Simulation summary

YLuPAsO8 (I-4m2, no. 119) was studied in LDA+U, where its m_h* (harmonic average over directions) equals 3.123 m_e.
Mo2CrMn3 (R-3m, no. 166) ((0001)-plane biaxial strain: +1%) was studied in vdW-DF-cx, where its volume equals 12 Å3/atom.